DFT results

Crystal	Space group	Case	Functional	Result
Rh6VTi5	Immm, No. 71	(010) surface plane, 10.3 Å thick	DFT (r2SCAN)	calculated VBM–CBM gap 0.00 eV
SnGeSTe	Pm	sheet, 1 layer	hybrid DFT (HSE06)	calculated min. direct gap 1.284 eV; hole eff. mass (directional harmonic avg.) 0.150 m_e